Calculated properties

| crystal | method | Si-H distance (reacting bond in the first reactant) [Å] | Si-H Mayer bond order (reacting bond in the first reactant) | Hirshfeld charge on the Si in the first reactant [e] | Zn-C distance (reacting bond in the second reactant) [Å] | Zn-C Mayer bond order (reacting bond in the second reactant) | Hirshfeld charge on the Zn in the second reactant [e] |
|---|---|---|---|---|---|---|---|
| gas-phase formation of SiI₂(CH₂CH₃)₂ and ZnH(C₂H₅) from SiHI₂CH₂CH₃ and Zn(C₂H₅)₂ via ligand exchange | ωB97X-D3(BJ) | 1.48 | 0.95 | 0.27 | 1.96 | 0.97 | 0.48 |